Formula & System & Functional & Remark & Result \\
\hline
SiH$_{2}$I/Si-covered δ-Ni$_{2}$Si(100) (b < a < c, Ni-terminated, 13.4 Si/nm²) & 1.05 nm² cell & RPBE//rev-vdW-DF2 & the same calculation in rev-vdW-DF2 missed its lab check on clean surfaces; the surface itself rearranges; a pose with a barely broken bond is lower; an adsorbed state may be short-lived & shift in adsorption energy vs. the clean surface (positive if weaker) 0.97 eV \\
($\bar{1}$11) face of monoclinic-phase HfO$_{2}$ hydroxylated to 2.3 terminal and 2.3 bridging OH nm⁻² with 2.3 coadsorbed H$_{2}$O nm⁻² & surface Hf atom (bonded to 6 O, and to S of the adsorbate; 1.9 Å below the adsorbate-free surface's top heavy atom) beside reacted H2S (split into SH (on Hf) and H (on O)), coverage 0.76 per nm² & PBEsol ΔSCF on r2SCAN+rVV10 geometries & its lab check passed, but had no case like this; its calibration, in a metal, may not carry over; other products may be lower; less sure for a transition metal in a compound & binding energy E$_{b}$ of the hafnium 4f7/2 level with respect to the vacuum level of the surface without adsorbates (calibrated to one measured line) 20.64 eV \\